SiO2 on 3C-SiC(001), O atom (bonded to 2 Si at 1.62 Å with an angle of 139°; 5.5 Å into the amorphous SiO2 from the interface) in a stack / r2SCAN ΔSCF on HSE06 geometries (remark: atoms' shifts narrowly missed their lab check; one small model of the interface) / O 1s chemical shift from the average binding energy in the bulk-like region of the amorphous SiO2 -0.11 eV
Si(001)–HfO2 interface, O atom (bonded to 3 Hf at 2.00 to 2.17 Å; 2.4 Å from the defect's centre; 7.1 Å into the amorphous HfO2 from the other interface) at an O vacancy (charge 0; 6.6 Å into the amorphous HfO2 from the interface) in a stack / r2SCAN ΔSCF on HSE06 geometries (remark: atoms' shifts narrowly missed their lab check; one small model of the interface) / O 1s binding energy shift relative to the average inside the defect-free amorphous HfO2 -0.18 eV
SiO2 on relaxed Si0.25Ge0.75(001), O atom (bonded to 2 Si at 1.62 to 1.68 Å with an angle of 161°; 3.4 Å from the defect's centre; 1.8 Å into the amorphous SiO2 from the interface) at a Ge dangling bond (backed by two Ge and one Si) (charge -1; 0.1 Å into the Si0.25Ge0.75 from the interface) in a stack / HSE06 ΔSCF (remark: atoms' shifts narrowly missed their lab check; one small model of the interface; the alloy is an ordered stand-in) / O 1s CLS vs. the same atom with the defect absent -0.76 eV
amorphous In-Ga-Zn-O (In:Ga:Zn = 5:1:3), O atom (neighbours Zn at 1.95 Å (which has 3 O), In at 2.10 Å (5 O), In at 2.28 Å (6 O), In at 2.32 Å (5 O); 2.02 Å from the defect) at an O vacancy holding one H (charge +1; as H on metal; the missing O was bonded to 2 In and 2 Zn; nearest metals Zn at 1.9 Å, Zn at 2.0 Å, In at 2.2 Å, In at 2.4 Å and Ga at 3.3 Å) / LAK ΔSCF on r2SCAN geometries (remark: not checked against measurements; a learned potential made the glass; without the cell's charged background, about 0.2 eV higher per unit of positive charge) / O 1s BE shift vs. mean O BE of the defect-free film -0.07 eV
adsorbate-free W(110), O atom (in C5H7CuO2; bonded to C and Cu) of the adsorbed product of the step Cu(acac)2 → Cu(acac)* + acac*, surface coverage 0.88 nm⁻² / PBEsol ΔSCF on r2SCAN+rVV10 geometries (remark: not checked against measurements; the product may have lower forms) / work-function-corrected O 1s binding energy shift vs. O with 2 bonded H neighbours in H2O vapour (Φ of the adsorbate-free surface added) -3.62 eV
cubic yttrium sesquioxide, Zr_Y–Ge_Y, charge 0, on the Y site with 6 O at 2.28 Å and the Y site with 6 O at 2.25 to 2.33 Å, atom: O with 1 Zr at 2.10 Å and 2 Y at 2.20 to 2.21 Å, 2.1 Å from the defect / HSE06 ΔSCF on r2SCAN geometries (remark: such values missed their lab check) / O 1s binding energy shift with respect to the pristine bulk -0.37 eV
HfZrO4 (hafnium zirconate) in Pc, no. 7, Ta_Hf–La_Hf, polar orthorhombic phase, Hf and Zr in alternate (001) planes, charge -2, atom: O with 1 Ta at 2.06 Å, 2 Zr at 2.09 to 2.33 Å, 1 La at 2.29 Å and 2 O at 2.36 to 2.40 Å, 2.1 Å from the defect / PBEsol ΔSCF on r2SCAN geometries (remark: such values missed their lab check; the ground state's spin is unsure) / oxygen 1s core-electron binding energy minus its value at the same site in the defect-free lattice -0.11 eV / O 1s XPS chemical shift vs. the mean of all oxygen sites in the defect-free crystal -0.34 eV
sapphire (aluminum(III) oxide), La_Al–F_O, charge +1, atom: O with 3 Al at 1.84 to 1.92 Å and 1 La at 2.47 Å, 2.5 Å from the defect / r2SCAN ΔSCF (remark: such values missed their lab check) / O 1s binding energy shift with respect to the pristine bulk -0.05 eV / O 1s initial-state CLS vs. defect-free bulk 0.12 eV / core-hole screening component of the oxygen 1s XPS chemical shift vs. the defect-free crystal -0.17 eV
a-Al2O3/a-InGa3Zn2O8 stack, O atom (bonded to 2 Ga at 1.82 to 2.10 Å, 1 Zn at 2.01 Å and 1 In at 2.24 Å; 4.6 Å from the defect's centre; 4.6 Å into the amorphous InGa3Zn2O8 from the interface) at an O vacancy (charge +2; 6.5 Å into the amorphous InGa3Zn2O8 from the interface) in a stack / r2SCAN ΔSCF on HSE06 geometries (remark: atoms' shifts narrowly missed their lab check; one small model of the interface; includes a wider rearrangement of the stack; atoms move off their sites) / O 1s CLS vs. the same atom with the defect absent 0.83 eV
4H-SiC in P63mc, interstitial C next to interstitial O, 4H polytype, charge -2, on the C site with 4 Si at 1.88 to 1.90 Å, atom: O with 1 C at 1.44 Å and 3 Si at 1.86 to 2.01 Å, part of the defect / HSE06 ΔSCF on r2SCAN geometries (remark: such values missed their lab check) / O 1s BE shift referenced to the oxygen-on-carbon defect with charge +2 -3.84 eV
(110) silicon with HfO2 over an interlayer of SiO2, O atom (bonded to 1 Si at 1.62 Å and 1 Hf at 1.95 Å with an angle of 144°; 4.9 Å from the defect's centre; 2.0 Å into the amorphous SiO2 from the SiO2/HfO2 interface nearest the channel's upper face) at an O vacancy (charge 0; 0.6 Å into the amorphous SiO2 from the SiO2/HfO2 interface nearest the channel's upper face) in a stack / r2SCAN ΔSCF on HSE06 geometries (remark: atoms' shifts narrowly missed their lab check; one small model of the interface) / ΔE_B(O 1s) relative to the average inside the defect-free amorphous SiO2 on the upper channel surface -1.12 eV
am-InGaZnO4, O atom (neighbours Zn at 1.95 Å (which has 4 O), Ga at 1.95 Å (4 O), Zn at 1.97 Å (4 O), Ga at 2.03 Å (4 O); 2.38 Å from the defect) at an O vacancy holding one H (charge -1; as H on metal; the missing O was bonded to 2 Ga and 1 Zn; nearest metals Ga at 1.4 Å, Zn at 1.9 Å, Ga at 2.3 Å, Ga at 3.0 Å and Zn at 3.4 Å) / HSE06 ΔSCF on r2SCAN geometries (remark: not checked against measurements; a learned potential made the glass; it may ionize in a larger cell; metals trap two of the electrons, and in HSE06 such forms are almost never as stable as charge +1; without the cell's charged background, about 0.2 eV higher per unit of positive charge) / O 1s BE shift vs. mean O BE of the defect-free film 0.10 eV
a-Hf0.5Zr0.5O2/a-SiO2 stack, O atom (bonded to 3 Hf at 2.00 to 2.21 Å; 3.5 Å from the defect's centre; 4.4 Å into the amorphous Hf0.5Zr0.5O2 from the interface) at interstitial H (charge -1; 3.0 Å into the amorphous Hf0.5Zr0.5O2 from the interface) in a stack / PBEsol ΔSCF on HSE06 geometries (remark: atoms' shifts narrowly missed their lab check; one small model of the interface) / O 1s CLS vs. the same atom with the defect absent -0.10 eV / initial-state term of ΔE_B(O 1s) relative to the same atom in the defect-free model -0.11 eV / final-state contribution to the O 1s core-level shift relative to the same atom without the defect 0.01 eV
a-In-Zn-O (cation ratio In:Zn = 5:1), O atom (neighbours In at 2.01 Å (which has 5 O), In at 2.02 Å (6 O), In at 2.08 Å (6 O); 2.73 Å from the defect) at interstitial H (charge -1; as H on metal; nearest metals In at 1.9 Å, In at 1.9 Å, In at 3.1 Å, In at 3.3 Å and Zn at 3.4 Å) / LAK ΔSCF on r2SCAN geometries (remark: not checked against measurements; a learned potential made the glass; usually not the lowest form at this charge; without the cell's charged background, about 0.2 eV higher per unit of positive charge) / O 1s BE shift vs. mean O BE of the defect-free film -0.67 eV
β-Si3N4 (10-10) facet functionalized with NH2 at 4.5/nm² and NH at 4.5/nm², O atom (in O2; bonded to O, and to Si of the surface; accepting an H bond from N) of reacted O3 (split into H2NO (with NH2 from the slab, with no bond to the surface) and O2 (on Si)), surface coverage 0.76 nm⁻² / PBEsol ΔSCF on r2SCAN+rVV10 geometries (remark: not checked against measurements; other products may be lower; less sure, as electrons probably drifted into a level that the hole pulls down) / O 1s binding energy shift relative to O bonded to O in gas-phase O3 -4.79 eV
amorphous In-Ga-Zn-O (In:Ga:Zn = 4:1:1), O atom (of a hydroxyl; neighbours In at 2.11 Å (which has 6 O), In at 2.29 Å (6 O), In at 2.38 Å (6 O); H at 0.980 Å; 0.98 Å from the defect) at interstitial H (charge +1; as a hydroxyl; nearest metals In at 2.4 Å, In at 2.6 Å, In at 2.7 Å, Ga at 2.8 Å and Ga at 2.8 Å) / r2SCAN ΔSCF (remark: a learned potential made the glass; includes a lasting rearrangement of the glass; without the cell's charged background, about 0.2 eV higher per unit of positive charge) / O 1s BE shift vs. mean O BE of the defect-free film 1.14 eV
Hf0.5Zr0.5O2/SiO2 on Si(001), O atom (bonded to 2 Si at 1.63 Å with an angle of 169°; 4.6 Å from the defect's centre; 0.2 Å into the Si from the Si/SiO2 interface at the channel's lower face) at an O vacancy (charge 0; 2.3 Å into the amorphous SiO2 from the SiO2/Hf0.5Zr0.5O2 interface nearest the channel's lower face) in a stack / HSE06 ΔSCF (remark: atoms' shifts narrowly missed their lab check; one small model of the interface; includes a wider rearrangement of the stack) / O 1s CLS vs. the same atom with the defect absent 0.03 eV
a-Ga-Zn-O (cation ratio Ga:Zn = 5:1), random atom, free of defects / HSE06 ΔSCF on r2SCAN geometries (remark: not checked against measurements; a learned potential made the glass) / mean core-level binding-energy shift ΔE_B of O 1s (6 sites bonded to 3 Ga and 1 Zn, zero at the O average of the defect-free film) 0.16 eV / average Zn 2p binding energy shift of 16 sites with respect to the Zn average in the defect-free film -0.06 eV / ΔBE(Zn 2p) relative to the Zn mean in the defect-free film (min of 16 sites) -0.56 eV / XPS binding-energy shift of Zn 2p from the zinc average in the defect-free film (highest value among 16 sites) 0.35 eV / Zn 2p binding energy shift scatter (1σ, 16 sites) 0.24 eV / Zn 2p BE shift vs. the defect-free film's Zn mean (average of the 11 sites with 4 O as bonded neighbors) -0.06 eV
a-In-Zn-O (cation ratio In:Zn = 2:1), O atom (neighbours Zn at 1.98 Å (which has 4 O), In at 2.10 Å (6 O), Zn at 2.11 Å (5 O), In at 2.15 Å (7 O)), no defects, quench #4 / r2SCAN ΔSCF (remark: not checked against measurements; a learned potential made the glass) / O 1s BE shift vs. mean O BE of the defect-free film -0.23 eV
a-In-Ga-O (cation ratio In:Ga = 1:5), O atom (neighbours Ga at 1.83 Å (which has 4 O), Ga at 1.92 Å (3 O), In at 2.14 Å (6 O); 3.02 Å from the defect) at an O vacancy holding one H (charge -1; as H on metal; the missing O was bonded to 1 In and 2 Ga; nearest metals Ga at 1.3 Å, Ga at 1.8 Å, In at 2.4 Å, Ga at 3.1 Å and Ga at 3.6 Å) / r2SCAN ΔSCF (remark: not checked against measurements; a learned potential made the glass; the structure isn't a minimum in HSE06; it may ionize in a larger cell; metals trap two of the electrons, and in HSE06 such forms are almost never as stable as charge +1; without the cell's charged background, about 0.2 eV higher per unit of positive charge) / O 1s BE shift vs. mean O BE of the defect-free film -1.05 eV
SiO2 on strained Si0.75Ge0.25(110) lattice-matched in plane to Si, O atom (bonded to 2 Si at 1.63 to 1.64 Å with an angle of 125°; 2.5 Å from the defect's centre; 1.1 Å into the amorphous SiO2 from the interface) at interstitial H (charge +1; 1.4 Å into the Si0.75Ge0.25 from the interface) in a stack / PBEsol ΔSCF on HSE06 geometries (remark: atoms' shifts narrowly missed their lab check; one small model of the interface) / O 1s binding energy shift relative to the average inside the defect-free amorphous SiO2 -0.47 eV / initial-state O 1s CLS vs. the mean line of the defect-free a-SiO2 interior 0.65 eV / total minus initial-state O 1s BE shift, both measured from the mean line inside the amorphous SiO2 with the defect absent -1.12 eV
bare Ru(0001), O atom (bonded to C, and to Ru of the surface; accepting an H bond from O) of intact adsorbed 2,2,6,6-tetramethyl-3,5-heptanedione (enol), coverage 0.63 per nm² / RPBE ΔSCF on r2SCAN+rVV10 geometries (remark: not checked against measurements) / core-level O 1s binding-energy shift (relative to O bonded to C in gaseous Hthd, after adding the adsorbate-free surface's work function) -1.43 eV
bare InAs(110) surface, O atom (in CH3O; bonded to C, and to In of the surface) of the adsorbed product of the step MeOH → OMe* + H* (MeOH dissociates at a bond to H), surface coverage 0.64 nm⁻² / r2SCAN ΔSCF on r2SCAN+rVV10 geometries (remark: not checked against measurements; the product may have lower forms) / O 1s XPS chemical shift referenced to gaseous methanol (O bonded to H and C) -4.66 eV / initial-state part of the O 1s shift (relative to O bonded to H and C in gaseous MeOH) -1.13 eV / final-state (screening) part of the O 1s shift (relative to O bonded to H and C in gaseous MeOH) -3.53 eV
amorphous In-Ga-Zn-O (In:Ga:Zn = 2:1:3), O atom (neighbours Zn at 1.98 Å (which has 4 O), Zn at 1.98 Å (4 O), Zn at 2.09 Å (4 O), In at 2.10 Å (5 O); 2.54 Å from the defect) at an O vacancy (charge +2; the missing O was bonded to 1 In, 1 Ga and 2 Zn; nearest metals Zn at 2.1 Å, Zn at 2.3 Å, In at 2.4 Å, Ga at 2.4 Å and Zn at 3.3 Å) / LAK ΔSCF on r2SCAN geometries (remark: not checked against measurements; a learned potential made the glass; without the cell's charged background, about 0.2 eV higher per unit of positive charge) / O 1s BE shift vs. mean O BE of the defect-free film 0.34 eV